Calculated properties

LDA predicts that polar o-ZrO$_{2}$ with 9.38% of the cations replaced by Ti (unstressed, one Zr$_{29}$Ti$_{3}$O$_{64}$ SQS, uniform polarization inversion, SA-type oxygen displacement across the cation planes, Pbcm structure on the path) (remark: the same calculation in r2SCAN+rVV10 missed its lab check; real films switch at far lower fields) has an intrinsic coercive field from the maximum slope of the switching path, forward of 13.3 MV/cm and an ideal coercive field from the steepest point of the switching energy profile, backward of 13.4 MV/cm.
r²SCAN predicts that polar o-Hf$_{0.5}$Zr$_{0.5}$O$_{2}$ with 6.25% of the cations replaced by Ce (biaxially strained (0%) (001) film, single Hf$_{15}$Zr$_{15}$Ce$_{2}$O$_{64}$ SQS, coherent polarization reversal, O-crossing path through Pbcm (cation planes traversed)) (remark: the same calculation in r2SCAN+rVV10 missed its lab check; real films switch at far lower fields) has an intrinsic coercive field from the maximum slope of the switching path, forward of 16.2 MV/cm and an ideal coercive field from the steepest point of the switching energy profile, backward of 16.2 MV/cm.
GGA-PBEsol gives polar o-HfO$_{2}$ with 12.5% of the cations replaced by Sn (zero external stress, single Hf$_{28}$Sn$_{4}$O$_{64}$ SQS cell, concerted ferroelectric switching via tetragonal geometry) (remark: the same calculation in r2SCAN+rVV10 missed its lab check; the tetragonal structure is no minimum here, so the path may pass by others; real films switch at far lower fields) an intrinsic coercive field from the maximum slope of the switching path, forward of 14.8 MV/cm and an ideal coercive field from the steepest point of the switching energy profile, backward of 14.8 MV/cm.
LDA predicts that polar o-HfO$_{2}$ with 18.8% of the cations replaced by Ti (unstressed, one Hf$_{26}$Ti$_{6}$O$_{64}$ SQS, uniform polarization inversion, SA-type oxygen displacement across the cation planes, Pbcm structure on the path) (remark: the same calculation in r2SCAN+rVV10 missed its lab check; real films switch at far lower fields) has an intrinsic coercive field from the maximum slope of the switching path, forward of 15.7 MV/cm and an ideal coercive field from the steepest point of the switching energy profile, backward of 15.4 MV/cm.
r²SCAN gives w-AlN:Sc with Sc at 16.7% of cation sites ((0001) film, +1% biaxial strain, Al$_{40}$Sc$_{8}$N$_{48}$ SQS cell, homogeneous polarization switching via the h-BN-like structure) (remark: the same calculation in r2SCAN+rVV10 missed its lab check; real films switch at far lower fields) an intrinsic coercive field from the maximum slope of the switching path, forward of 26.7 MV/cm and an ideal coercive field from the steepest point of the switching energy profile, backward of 26.9 MV/cm.
GGA-PBEsol predicts that wz-GaN:Mg,Ti with 12.5% Mg and 12.5% Ti as percentages of all cation sites (zero pressure, single Ga$_{36}$Mg$_{6}$Ti$_{6}$N$_{48}$ SQS realization, uniform (no nucleation or domain walls) switching through the layered hexagonal structure) (remark: the same calculation in r2SCAN+rVV10 missed its lab check; real films switch at far lower fields) has an intrinsic coercive field from the maximum slope of the switching path, forward of 25.8 MV/cm and an ideal coercive field from the steepest point of the switching energy profile, backward of 26.7 MV/cm.
LDA gives cation-codoped polar orthorhombic ZrO$_{2}$ containing Lu (6.25% of cation sites) and Nb (6.25% of cation sites) (zero external stress, single Zr$_{28}$Lu$_{2}$Nb$_{2}$O$_{64}$ SQS cell, concerted ferroelectric switching via tetragonal geometry) (remark: the same calculation in r2SCAN+rVV10 missed its lab check; real films switch at far lower fields) an intrinsic coercive field from the maximum slope of the switching path, forward of 10.2 MV/cm and an ideal coercive field from the steepest point of the switching energy profile, backward of 10.5 MV/cm.
r2SCAN+rVV10 gives w-Al$_{0.67}$Sc$_{0.33}$N:Lu with Lu at 2.08% of cation sites (zero pressure, single Al$_{31}$Sc$_{16}$LuN$_{48}$ SQS realization, uniform (no nucleation or domain walls) switching through the layered hexagonal structure) (remark: this method missed its lab check; real films switch at far lower fields) an intrinsic coercive field from the maximum slope of the switching path, forward of 12.1 MV/cm and an ideal coercive field from the steepest point of the switching energy profile, backward of 12.3 MV/cm.
r²SCAN predicts that polar orthorhombic (Pca21) HfO2 with Al on 6.25% of the cation sites and compensating vacancies on 1.56% of the O sites (stress-free, one quasi-random Hf30Al2O63 cell, uniform polarization reversal with oxygen crossing the cation planes, through Pbcm) (remark: the same calculation in r2SCAN+rVV10 missed its lab check; real films switch at far lower fields) has an intrinsic coercive field from the maximum slope of the switching path, forward of 19.8 MV/cm and an ideal coercive field from the steepest point of the switching energy profile, backward of 16.8 MV/cm.
r2SCAN+rVV10 gives w-GaN:B with B at 16.7% of cation sites ((0001) film, 0% biaxial strain, Ga$_{40}$B$_{8}$N$_{48}$ SQS cell, homogeneous polarization switching via the h-BN-like structure) (remark: this method missed its lab check; real films switch at far lower fields) an intrinsic coercive field from the maximum slope of the switching path, forward of 37.9 MV/cm and an ideal coercive field from the steepest point of the switching energy profile, backward of 36.5 MV/cm.